First-principles data

- HfZr<sub>2</sub>AlC (Cmc2<sub>1</sub>): HSE06 (remark: doubtful: it includes the strain energy of another functional's geometry) energy of mixing from Zr3AlC and Hf3AlC in the Cmcm structure -0.630 meV/atom